1. trigonal Al₃P₂As [P3m1], P_Al⁰ (next to 4 P), cell size N_atoms = 24: DFT-PBE average displacement of first-nearest-neighbor atoms away from the defect site -0.001 Å, max. displacement of host atoms 0.080 Å
2. tetragonal InAlNiCo [I4/mmm]: PET-OMat-S (machine-learned potential) B_0 140 GPa
3. BiNbS2Se2 [Pm]: DFT (LDA) (remark: doubtful: it includes the strain energy of another functional's geometry) formation energy per atom -0.61 eV/atom
4. rock-salt LiI, (110) face, thickness t = 12.8 Å: HSE06@PBE electron affinity 1.90 eV [experiment: LiI (Fm-3m): electron affinity 1.4 eV]
5. orthorhombic Cd₃Se₂Te [Cmc2₁], (110) face, thickness t = 4.3 Å: PET-OMAD-S (machine-learned potential) E_surf 0.24 J/m2
6. monoclinic SnZnO₃ [C2/m], (001) face, thickness t = 17.6 Å: DFT-r2SCAN calculated band gap 1.98 eV [experiment: SnZnO3 (phase not stated): band gap 3.5 eV (1e+20 carriers per cm³)]
7. orthorhombic AuCsO [Cmcm], (100) face, thickness t = 11.6 Å: DFT-PBEsol electron affinity 1.59 eV
8. ZnGeN2 [R3m]: DFT-HSE06 calculated widest band gap in the vicinity of the Fermi level 0.335 eV, calculated highest occupied to lowest unoccupied eigenvalue gap 0.335 eV [experiment: ZnGeN2 (Pna21): band gap 3.4 eV (photoluminescence)]